Calculated properties

With HSE06, we obtain for the (001) surface plane of Au2GeSb (Pmmn) (slab thickness = 14.8 Å) (remark: doubtful) a work function φ of 4.7 eV.

With HSEsol, we obtain for the (110) surface plane of CrMnAl2 (P4mm) (slab thickness = 6.1 Å) a work function φ of 4.6 eV.

With GGA-PBEsol, we obtain for the (11-20) surface plane of NiAs-type CoSb (slab thickness = 9.6 Å) a work function φ of 4.8 eV.

Calculations on the (100) surface plane of NbFeNi2 (I4/mmm) (slab thickness = 9.0 Å) with HSE06 (remark: doubtful) yield a work function φ of 4.2 eV.